DFT results

crystal, space group, system, method, remark, smallest-magnitude principal component of A(³³S) [MHz], intermediate-magnitude principal value of the ³³S hyperfine tensor [MHz], ³³S principal hyperfine coupling constant of largest magnitude [MHz]
4H-SiC, #186, "S_C defect, 4H polytype, charge +1, spin 1/2, on the hexagonal site of C, about Cs symmetry, nucleus: S with 4 Si at 2.18 to 2.31 Å, part of the defect, 2.31 Å from the atom with the most spin", HSE06, the isotropic part lacks core polarization, 50.5, 51.1, 55.1
diamond cubic Si, -, "S_Si–Zn_Si complex, charge +1, spin 1/2, about Cs symmetry, nucleus: S with 3 Si at 2.34 to 2.35 Å and 1 Zn at 2.59 Å, part of the defect, 4.03 Å from the atom with the most spin", HSE06, probably depends on the cell's size; the isotropic part lacks core polarization, -0.70, -2.25, -2.51